First-principles data

tetragonal TiNbSb (space group P4/nmm) by vdW-DF3-opt1 (remark: doubtful: it includes the strain energy of another functional's geometry) => total energy with respect to the I4mm structure 13.23 meV/atom
rhombohedral AuSnBi (space group R-3m) by DFT (LDA) (remark: doubtful: it includes the strain energy of another functional's geometry) => total energy with respect to the I4mm structure 41.24 meV/atom
HfTiAg (space group P4/mmm) by RPA@r2SCAN => total energy with respect to the I4mm structure 2.59 meV/atom
MgPtGa (space group P-6m2) by MACE-MPA-0 (machine-learned potential) => total energy with respect to the I4mm structure -56.55 meV/atom